Ni4SnGe3 in P21/m was studied in r²SCAN, where its ρ_calc equals 8.33 g/cm^3, its energy of cohesion equals 4.40 eV/atom and its electronic density of states at the Fermi level N(E_F) equals 0.342 per eV per atom.
WSiO₅ in #150 was studied in r²SCAN+rVV10, where its ρ_calc equals 4.86 g/cm^3, its formation energy with respect to competing phases equals 60 meV atom⁻¹ and its energy of cohesion equals 6.50 eV/atom.
Within r²SCAN+U, CrLiGe₂O₆ in #8 is found to have a ρ_calc of 5.30 g/cm^3 and a formation energy with respect to competing phases of 55 meV atom⁻¹.
Within r²SCAN, IrRbGe in #63 is found to have a ρ_calc of 5.79 g/cm^3, a formation energy with respect to competing phases of -112 meV atom⁻¹, an energy of cohesion of 4.25 eV/atom and an electronic density of states at the Fermi level N(E_F) of 0.26 per eV per atom.
Ta₃Ca₂Li₂O₁₀ in #139 was studied in r²SCAN, where its ρ_calc equals 6.48 g/cm^3, its formation energy with respect to competing phases equals 53 meV atom⁻¹, its energy of cohesion equals 6.54 eV/atom and its electronic density of states at the Fermi level N(E_F) equals 0.15 per eV per atom.
Al₂LaGe₂ in #139 was studied in PBE, where its ρ_calc equals 5.39 g/cm^3, its energy of cohesion equals 4.12 eV/atom and its electronic density of states at the Fermi level N(E_F) equals 0.46 per eV per atom.
NaBaLaCl6 in P3 was studied in r²SCAN, where its ρ_calc equals 3.61 g/cm^3, its formation energy with respect to competing phases equals 2 meV atom⁻¹ and its energy of cohesion equals 4.32 eV/atom.
PtW in #123 was studied in PBE, where its ρ_calc equals 20.19 g/cm^3, its energy of cohesion equals 7.14 eV/atom and its electronic density of states at the Fermi level N(E_F) equals 0.73 per eV per atom.
Within r²SCAN, epsilon-FeSi in P213 is found to have a ρ_calc of 6.35 g/cm^3, an energy of cohesion of 4.94 eV/atom and an electronic density of states at the Fermi level N(E_F) of 0.327 per eV per atom. As measured, it has a density of 6.21 g/cm³ (cubic).
Within r²SCAN+D4, AuOF in #19 is found to have a ρ_calc of 9.31 g/cm^3 and a formation energy with respect to competing phases of 69 meV atom⁻¹.
Within r²SCAN, Pd₂Th in #139 is found to have a ρ_calc of 11.44 g/cm^3, an energy of cohesion of 5.53 eV/atom and an electronic density of states at the Fermi level N(E_F) of 0.272 per eV per atom.
Within r²SCAN+rVV10, CaRh2B2 in Fddd is found to have a ρ_calc of 6.23 g/cm^3, a formation energy with respect to competing phases of -30 meV atom⁻¹, an energy of cohesion of 5.97 eV/atom and an electronic density of states at the Fermi level N(E_F) of 0.16 per eV per atom.